Computed values

When tetragonal CsSb4F13 (I-4) is calculated with r2SCAN + spin-orbit coupling, the SOC-induced valence-band spin splitting is 0.00 meV and the spin splitting ΔCB is 1 meV.
When C3H7O2N (P-1) is calculated with r2SCAN+rVV10, the C24 is -8.2 GPa, the C25 is -2.6 GPa, the C26 is -0.3 GPa, the C34 is -0.4 GPa, the C35 is 1.4 GPa and the C36 is -0.2 GPa.
When rhombohedral C18H6Mg3O12 (R-3) is calculated with r2SCAN+rVV10, the pressure coefficient of the band gap dE_g/dP is -31.9 meV/GPa, the theoretical change in band gap per unit volumetric strain is 2.03 eV, the theoretical hydrostatic deformation potential of the lowest direct gap (dE/d ln V) is 2.11 eV and the incompressibility K is 63.7 GPa.
When the Mössbauer signal from 119Sn nuclei in rhombohedral SnGa6In8 (R-3) is calculated with r2SCAN, the δIS (Sn, rel. to CaSnO3 or SnO2) is 2.52 mm/s and the electric quadrupole splitting at the tin nucleus is -0.03 mm/s.
When triclinic V3Fe2CuO12 (P-1) is calculated with r2SCAN+U, the magnetic moment is 0.00 μ_B/atom.
We ran r2SCAN on tetragonal Mo2CaGe2C (P4/mmm) and found that its ε1 at 633 nm is 3.3 and its imaginary dielectric function ε2(633 nm) is 22.
When tetragonal Mn2Sr3O5Cl2 (I4/mmm) is calculated with r2SCAN+U, the volume per atom is 15.5 Å3/atom.
We ran r2SCAN on monoclinic Be2TlF5 (C2/c) and found that its mass per unit volume is 4.61 g/cm^3.
When tetragonal Sn2Zn2BaO7 (I4/mmm) is calculated with r2SCAN + spin-orbit coupling, the SOC-induced valence-band spin splitting is 0.00 meV, the spin-splitting parameter α of the valence band is 0.00 eV Å, the spin splitting ΔCB is 0.00 meV and the spin-splitting coefficient αCB is 0.00 eV Å.
When La3Pt4 (R-3) is calculated with r2SCAN, the interband imaginary permittivity ε″ at 0.5 eV is 59, the interband imaginary permittivity ε″ at 0.75 eV is 36, the interband imaginary permittivity ε″ at 1 eV is 30, the interband imaginary permittivity ε″ at 1.25 eV is 25, the interband imaginary permittivity ε″ at 1.5 eV is 22 and the interband imaginary permittivity ε″ at 2 eV is 21.
When tetragonal PtRhFe2 (I4/mmm) is calculated with r2SCAN, the E_f is -0.28 eV atom⁻¹.
When rhombohedral WCsBr6 (R3m) is calculated with r2SCAN+U+rVV10, the cesium 5p occupation number per atom is 6.0, the occupied Cs 5p band center relative to the valence band maximum is -6.84 eV, the tungsten 5d occupation number per atom is 4.3, the bromine 4p occupation number per atom is 5.3 and the occupied Br 4p band center relative to the valence band maximum is -1.88 eV.